Simulation summary

* indium aluminum antimonide (InAl5Sb6) (C222, no. 21), neutral interstitial H, 24-atom host supercell, chemical potentials taken from the elemental phases: DFT-PBE (remark: doubtful: it includes the strain energy of another functional's geometry) ΔEf 1.4 eV